crystal, space group, case, experiment, functional, remark, result
MgO, Pm-3m, (100) surface, "MgO (periclase, Fm-3m): surface energy = 1.2 J/m² (single crystal, (100) face, 298 K, cleavage)", DFT (r2SCAN), -, surface energy per unit area 0.65 J/m²
stannite Cu2CdSiTe4, -, -, -, r²SCAN+rVV10, -, "a-axis lattice thermal conductivity at 300 K (r2SCAN, phonon BTE) 5.43 W m-1 K-1; κL along b at 300 K (r2SCAN, phonon BTE) 5.43 W m-1 K-1; r2SCAN BTE lattice thermal conductivity along c at 300 K 4.28 W m-1 K-1; Λ50 at 300 K (phonon BTE, r2SCAN) 121.6 nm; isotopically pure average lattice thermal conductivity at 300 K (r2SCAN, BTE) 5.12 W m-1 K-1; 4-phonon to total scattering rate ratio τ_4ph⁻¹/τ_tot⁻¹ for heat-carrying modes at 300 K (r2SCAN with dispersion correction) 17.3 %"
SrNi2V2O8, "I4_1cd, tetragonal", -, -, "r²SCAN+U, with HSE06's ε∞", -, static dielectric constant 12.3
LiGaGe, P63mc, -, -, r²SCAN+rVV10, -, net spin moment 0.00 μ_B/atom
Mn3Pt, "P6_3/mmc, hexagonal", -, "Mn3Pt (Cu3Au type, Pm-3m): ordered moment = 3 μB (for Mn, 77 K, atomically ordered)", DFT (r2SCAN), -, maximum local moment m_max 3.95 μB; saturation magnetic polarisation Js 0.73 T; absolute spin polarisation at the Fermi level 22 %; energy of the lowest non-ferromagnetic order relative to the ferromagnetic state -209 meV per magnetic atom
Ti2ZnGe3, "Amm2, orthorhombic", -, -, DFT (r2SCAN), -, modulus of rigidity 76 GPa; Young modulus 187 GPa
chalcopyrite BeSiAs2, -, -, -, DFT (r2SCAN), -, "a-axis lattice thermal conductivity at 300 K (r2SCAN, phonon BTE) 123.08 W m-1 K-1; κL along b at 300 K (r2SCAN, phonon BTE) 123.08 W m-1 K-1; r2SCAN BTE lattice thermal conductivity along c at 300 K 124.66 W m-1 K-1; Λ50 at 300 K (phonon BTE, r2SCAN) 383.6 nm; isotopically pure average lattice thermal conductivity at 300 K (r2SCAN, BTE) 124.80 W m-1 K-1; four-phonon contribution to the total scattering rate of heat-carrying phonons at 300 K (r2SCAN) 14.09 %"
LaAc4Pt4, C2/m, -, -, DFT (r2SCAN), -, formation energy from the elements -1.12 eV/atom
Ge(SeO3)2, "P2_1/c, monoclinic", -, -, DFT (r2SCAN), -, compression modulus 44 GPa
Hg4In5Te, "R-3m, rhombohedral", (10-14) surface, -, r²SCAN+rVV10, perhaps lowered by a distortion, surface energy per unit area 0.50 J/m²
BaP2, "P2_1/c, monoclinic", -, -, r²SCAN+rVV10, -, formation energy from the elements -1.02 eV/atom
Cs3GeTe3, C2/c, (11-1) surface, -, DFT (r2SCAN), -, surface energy per unit area 0.18 J/m²
Na3Ba2Cu2, R-3m, -, -, rev-vdW-DF2, -, calculated density 2.93 g cm⁻³; decomposition energy (negative if stable) 33 meV atom⁻¹; electronic DOS g(EF) 0.66 per eV per atom
HfVO4, P2/c, -, -, "r²SCAN+U with the gap of HSE06, with independent particles", -, thin-film extinction coefficient (k) at λ = 193 nm 0.75; real part of the film's complex refractive index at 193 nm 2.59
Zn4Ta2O9, "P-3c1, trigonal", -, -, hybrid DFT (HSE06), -, computed VBM–CBM gap 4.77 eV
Ti4GaSn, "P-6m2, hexagonal", -, -, DFT (PBEsol), -, compression modulus 127 GPa